Computed values

With PBEsol on r2SCAN geometries, we obtain for silver impurity atoms dissolved in zirconium boride (ZrB₂) in #191 (element-rich limits at μi = μi(pure element) or where a vacancy formation energy reaches zero, other compounds neglected) (remark: not checked against measurements; may not be converged with the cell's size; this route is in doubt) a Zr-rich equilibrium activation enthalpy of interstitial diffusion, with its most stable site as the zero of energy of 9.52 eV and a B-rich equilibrium activation enthalpy of interstitial diffusion, with its most stable site as the zero of energy of 10.66 eV.
Calculations on silver impurity atoms dissolved in tantalum metal (Ta) in #136 with optB86b-vdW on r2SCAN geometries (remark: the same calculation in r2SCAN missed its lab check; this route is in doubt) yield an equilibrium Ea for interstitial diffusion, from the ground-state site of 4.52 eV.
With optB86b-vdW on r2SCAN geometries, we obtain for lithium impurity atoms dissolved in rhodium monosilicide (RhSi) in #62 (element-rich limits at μi = μi(pure element) or where a vacancy formation energy reaches zero, other compounds neglected) (remark: not checked against measurements) a Rh-rich equilibrium activation enthalpy of interstitial diffusion, with its most stable site as the zero of energy of 2.16 eV and a Si-rich equilibrium activation enthalpy of interstitial diffusion, with its most stable site as the zero of energy of 2.25 eV.
With optB86b-vdW on r2SCAN geometries, we obtain for nickel impurity atoms dissolved in molybdenum monocarbide (MoC) in #187 (element-rich limits at μi = μi(pure element) or where a vacancy formation energy reaches zero, other compounds neglected) (remark: not checked against measurements) a Mo-rich equilibrium activation enthalpy of interstitial diffusion, with its most stable site as the zero of energy of 4.47 eV and a C-rich equilibrium activation enthalpy of interstitial diffusion, with its most stable site as the zero of energy of 4.92 eV.
Calculations on dissolved Re in TiSi2 in Cmcm (rich limits set by the pure elements or spontaneous vacancies, ignoring other compounds) with optB86b-vdW on r2SCAN geometries (remark: not checked against measurements) yield a Ti-rich equilibrium activation enthalpy of interstitial diffusion, with its most stable site as the zero of energy of 5.27 eV and a Si-rich equilibrium activation enthalpy of interstitial diffusion, with its most stable site as the zero of energy of 5.08 eV.
With optB86b-vdW on r2SCAN geometries, we obtain for dissolved In in Pd2Si in P-62m (rich limits set by the pure elements or spontaneous vacancies, ignoring other compounds) (remark: not checked against measurements) a Pd-rich equilibrium activation enthalpy of interstitial diffusion, with its most stable site as the zero of energy of 4.76 eV and a Si-rich equilibrium activation enthalpy of interstitial diffusion, with its most stable site as the zero of energy of 3.10 eV.
With optB86b-vdW on r2SCAN geometries, we obtain for indium impurity atoms dissolved in trinickel silicide (Ni₃Si) in #221 (element-rich limits at μi = μi(pure element) or where a vacancy formation energy reaches zero, other compounds neglected) (remark: not checked against measurements; a lower, disordered structure isn't counted; this route is in doubt) a Ni-rich equilibrium activation enthalpy of interstitial diffusion, with its most stable site as the zero of energy of 6.51 eV and a Si-rich equilibrium activation enthalpy of interstitial diffusion, with its most stable site as the zero of energy of 5.37 eV.
With PBEsol on r2SCAN geometries, we obtain for dissolved In in Ta2C in P-3m1 (rich limits set by the pure elements or spontaneous vacancies, ignoring other compounds) (remark: not checked against measurements) a Ta-rich equilibrium activation enthalpy of interstitial diffusion, with its most stable site as the zero of energy of 8.33 eV and a C-rich equilibrium activation enthalpy of interstitial diffusion, with its most stable site as the zero of energy of 9.33 eV.
With r2SCAN meta-GGA, we obtain for dissolved V in MoN in Pnma (rich limits set by the pure elements or spontaneous vacancies, ignoring other compounds) (remark: not checked against measurements; the perfect host can distort, which makes this less sure; this route is in doubt) a Mo-rich equilibrium activation enthalpy of interstitial diffusion, with its most stable site as the zero of energy of 8.99 eV and a N-rich equilibrium activation enthalpy of interstitial diffusion, with its most stable site as the zero of energy of 10.02 eV.
With optB86b-vdW on r2SCAN geometries, we obtain for silver impurity atoms dissolved in Nb₄N₃ in #139 (element-rich limits at μi = μi(pure element) or where a vacancy formation energy reaches zero, other compounds neglected) (remark: not checked against measurements) a Nb-rich equilibrium activation enthalpy of interstitial diffusion, with its most stable site as the zero of energy of 5.50 eV and a N-rich equilibrium activation enthalpy of interstitial diffusion, with its most stable site as the zero of energy of 7.51 eV.
With RPBE on r2SCAN geometries, we obtain for tin impurity atoms dissolved in niobium subnitride (Nb₂N) in #162 (element-rich limits at μi = μi(pure element) or where a vacancy formation energy reaches zero, other compounds neglected) (remark: not checked against measurements; a lower, disordered structure isn't counted; this route is in doubt) a Nb-rich equilibrium activation enthalpy of interstitial diffusion, with its most stable site as the zero of energy of 5.92 eV and a N-rich equilibrium activation enthalpy of interstitial diffusion, with its most stable site as the zero of energy of 7.13 eV.
Calculations on iridium impurity atoms dissolved in tungsten mononitride (WN) in #221 (element-rich limits at μi = μi(pure element) or where a vacancy formation energy reaches zero, other compounds neglected) with PBEsol on r2SCAN geometries (remark: not checked against measurements) yield a W-rich equilibrium activation enthalpy of interstitial diffusion, with its most stable site as the zero of energy of 5.76 eV and a N-rich equilibrium activation enthalpy of interstitial diffusion, with its most stable site as the zero of energy of 6.85 eV.
Calculations on niobium impurity atoms dissolved in zirconium monocarbide (ZrC) in #225 (element-rich limits at μi = μi(pure element) or where a vacancy formation energy reaches zero, other compounds neglected) with PBEsol on r2SCAN geometries (remark: not checked against measurements) yield a Zr-rich equilibrium activation enthalpy of interstitial diffusion, with its most stable site as the zero of energy of 10.41 eV and a C-rich equilibrium activation enthalpy of interstitial diffusion, with its most stable site as the zero of energy of 11.38 eV.
Calculations on tantalum impurity atoms dissolved in zirconium disilicide (ZrSi₂) in #63 (element-rich limits at μi = μi(pure element) or where a vacancy formation energy reaches zero, other compounds neglected) with optB86b-vdW on r2SCAN geometries (remark: not checked against measurements) yield a Zr-rich equilibrium activation enthalpy of interstitial diffusion, with its most stable site as the zero of energy of 4.09 eV and a Si-rich equilibrium activation enthalpy of interstitial diffusion, with its most stable site as the zero of energy of 5.46 eV.
With PBEsol on r2SCAN geometries, we obtain for vanadium impurity atoms dissolved in tantalum monocarbide (TaC) in #225 (element-rich limits at μi = μi(pure element) or where a vacancy formation energy reaches zero, other compounds neglected) (remark: not checked against measurements) a Ta-rich equilibrium activation enthalpy of interstitial diffusion, with its most stable site as the zero of energy of 9.05 eV and a C-rich equilibrium activation enthalpy of interstitial diffusion, with its most stable site as the zero of energy of 9.48 eV.
Calculations on sodium impurity atoms dissolved in divanadium nitride (V₂N) in #162 (element-rich limits at μi = μi(pure element) or where a vacancy formation energy reaches zero, other compounds neglected) with RPBE on r2SCAN geometries (remark: not checked against measurements) yield a V-rich equilibrium activation enthalpy of interstitial diffusion, with its most stable site as the zero of energy of 4.65 eV and a N-rich equilibrium activation enthalpy of interstitial diffusion, with its most stable site as the zero of energy of 5.92 eV.
Calculations on vanadium impurity atoms dissolved in dititanium nitride (Ti₂N) in #136 (element-rich limits at μi = μi(pure element) or where a vacancy formation energy reaches zero, other compounds neglected) with optB86b-vdW on r2SCAN geometries (remark: not checked against measurements) yield a Ti-rich equilibrium activation enthalpy of interstitial diffusion, with its most stable site as the zero of energy of 4.03 eV and a N-rich equilibrium activation enthalpy of interstitial diffusion, with its most stable site as the zero of energy of 6.21 eV.
With r2SCAN meta-GGA, we obtain for tin impurity atoms dissolved in niobium(IV) carbide (NbC) in #225 (element-rich limits at μi = μi(pure element) or where a vacancy formation energy reaches zero, other compounds neglected) (remark: not checked against measurements; this route is in doubt) a Nb-rich equilibrium activation enthalpy of interstitial diffusion, with its most stable site as the zero of energy of 11.01 eV and a C-rich equilibrium activation enthalpy of interstitial diffusion, with its most stable site as the zero of energy of 11.07 eV.
With r2SCAN meta-GGA, we obtain for beryllium impurity atoms dissolved in zirconium (Zr) in #194 (remark: this method missed its lab check) an equilibrium Ea for interstitial diffusion, from the ground-state site of 1.30 eV.
With optB86b-vdW on r2SCAN geometries, we obtain for dissolved Rh in Mo3Si in Pm-3n (rich limits set by the pure elements or spontaneous vacancies, ignoring other compounds) (remark: not checked against measurements) a Mo-rich equilibrium activation enthalpy of interstitial diffusion, with its most stable site as the zero of energy of 6.67 eV and a Si-rich equilibrium activation enthalpy of interstitial diffusion, with its most stable site as the zero of energy of 6.36 eV.
Calculations on iridium impurity atoms dissolved in titanium (Ti) in #194 with RPBE on r2SCAN geometries (remark: the same calculation in r2SCAN missed its lab check) yield an equilibrium Ea for interstitial diffusion, from the ground-state site of 1.80 eV.
With RPBE on r2SCAN geometries, we obtain for sodium impurity atoms dissolved in tantalum mononitride (TaN) in #189 (element-rich limits at μi = μi(pure element) or where a vacancy formation energy reaches zero, other compounds neglected) (remark: not checked against measurements; may not be converged with the cell's size; this route is in doubt) a Ta-rich equilibrium activation enthalpy of interstitial diffusion, with its most stable site as the zero of energy of 9.10 eV and a N-rich equilibrium activation enthalpy of interstitial diffusion, with its most stable site as the zero of energy of 11.06 eV.
Calculations on palladium impurity atoms dissolved in ruthenium monosilicide (RuSi) in #221 (element-rich limits at μi = μi(pure element) or where a vacancy formation energy reaches zero, other compounds neglected) with PBEsol on r2SCAN geometries (remark: not checked against measurements) yield a Ru-rich equilibrium activation enthalpy of interstitial diffusion, with its most stable site as the zero of energy of 6.99 eV and a Si-rich equilibrium activation enthalpy of interstitial diffusion, with its most stable site as the zero of energy of 7.91 eV.
Calculations on dissolved W in NiSi2 in Fm-3m (rich limits set by the pure elements or spontaneous vacancies, ignoring other compounds) with PBEsol on r2SCAN geometries (remark: not checked against measurements) yield a Ni-rich equilibrium activation enthalpy of interstitial diffusion, with its most stable site as the zero of energy of 5.45 eV and a Si-rich equilibrium activation enthalpy of interstitial diffusion, with its most stable site as the zero of energy of 5.45 eV.
Calculations on iridium impurity atoms dissolved in wolfram (W) in #223 with RPBE on r2SCAN geometries (remark: the same calculation in r2SCAN missed its lab check) yield an equilibrium Ea for interstitial diffusion, from the ground-state site of 7.51 eV.
With r2SCAN meta-GGA, we obtain for niobium impurity atoms dissolved in iridium monosilicide (IrSi) in #62 (element-rich limits at μi = μi(pure element) or where a vacancy formation energy reaches zero, other compounds neglected) (remark: not checked against measurements) an Ir-rich equilibrium activation enthalpy of interstitial diffusion, with its most stable site as the zero of energy of 3.88 eV and a Si-rich equilibrium activation enthalpy of interstitial diffusion, with its most stable site as the zero of energy of 4.43 eV.
With RPBE on r2SCAN geometries, we obtain for tungsten impurity atoms dissolved in hafnium diboride (HfB₂) in #191 (element-rich limits at μi = μi(pure element) or where a vacancy formation energy reaches zero, other compounds neglected) (remark: not checked against measurements; may not be converged with the cell's size; this route is in doubt) a Hf-rich equilibrium activation enthalpy of interstitial diffusion, with its most stable site as the zero of energy of 12.70 eV and a B-rich equilibrium activation enthalpy of interstitial diffusion, with its most stable site as the zero of energy of 15.63 eV.
Calculations on magnesium impurity atoms dissolved in titanium diboride (TiB₂) in #191 (element-rich limits at μi = μi(pure element) or where a vacancy formation energy reaches zero, other compounds neglected) with r2SCAN meta-GGA (remark: not checked against measurements; may not be converged with the cell's size; this route is in doubt) yield a Ti-rich equilibrium activation enthalpy of interstitial diffusion, with its most stable site as the zero of energy of 9.46 eV and a B-rich equilibrium activation enthalpy of interstitial diffusion, with its most stable site as the zero of energy of 12.82 eV.
Calculations on dissolved Rh in NiSi in Pnma (rich limits set by the pure elements or spontaneous vacancies, ignoring other compounds) with PBEsol on r2SCAN geometries (remark: not checked against measurements) yield a Ni-rich equilibrium activation enthalpy of interstitial diffusion, with its most stable site as the zero of energy of 3.48 eV and a Si-rich equilibrium activation enthalpy of interstitial diffusion, with its most stable site as the zero of energy of 4.66 eV.
Calculations on dissolved Rh in HfC in Fm-3m (rich limits set by the pure elements or spontaneous vacancies, ignoring other compounds) with PBEsol on r2SCAN geometries (remark: not checked against measurements) yield a Hf-rich equilibrium activation enthalpy of interstitial diffusion, with its most stable site as the zero of energy of 5.27 eV and a C-rich equilibrium activation enthalpy of interstitial diffusion, with its most stable site as the zero of energy of 6.49 eV.
With RPBE on r2SCAN geometries, we obtain for dissolved Cr in ZrN in Fm-3m (rich limits set by the pure elements or spontaneous vacancies, ignoring other compounds) (remark: not checked against measurements) a Zr-rich equilibrium activation enthalpy of interstitial diffusion, with its most stable site as the zero of energy of 5.12 eV and a N-rich equilibrium activation enthalpy of interstitial diffusion, with its most stable site as the zero of energy of 7.09 eV.